DFT results

With r2SCAN, we obtain for orthorhombic GaAlB$_2$N$_4$ (Amm2, #38) (-1.6% (001) biaxial strain) a largest Al–ligand distance in the first coordination shell of 1.841 angstrom and a strain perpendicular to the (001) plane of 1.039 %.

With HSE06+D3, we obtain for triclinic Al$_4$Te$_3$SeAt$_4$ (P1, #1) (1 GPa) a largest Al–ligand distance in the first coordination shell of 2.672 angstrom and a dilatation ΔV/V of -9.681 %.